First-principles data

Within r2SCAN on HSE06 geometries, Al on Hf's site next to S on O's site in monoclinic HfO2 (space group P21/c) (charge 0, spin 1/2, on the O site with 3 Hf at a mean 2.08 Å, about C1 symmetry, nucleus: Hf with 7 O at 2.08 to 2.24 Å and 1 S at 3.02 Å, 3.02 Å from the atom with the most spin) (remark: this charge is never the stable one; the isotropic part lacks core polarization) is found to have a ¹⁷⁷Hf Fermi contact hyperfine interaction of -11.8 MHz and a ¹⁷⁷Hf dipolar HFC A_dip (A∥ = A_iso + 2A_dip) of 0.33 MHz.
Within HSE06, a W dopant on a Hf site complexed with a La dopant on a Hf site in HZO (space group Pc) (polar orthorhombic phase, Hf and Zr in alternate (001) planes, charge -2, spin 3/2, about C1 symmetry, nucleus: Hf with 7 O at 2.03 to 2.28 Å, 3.78 Å from the atom with the most spin) (remark: hardly checked against measurements for such a metal; the isotropic part lacks core polarization) is found to have a ¹⁷⁷Hf Fermi contact hyperfine interaction of 1.74 MHz and a ¹⁷⁷Hf dipolar HFC A_dip (A∥ = A_iso + 2A_dip) of -0.12 MHz.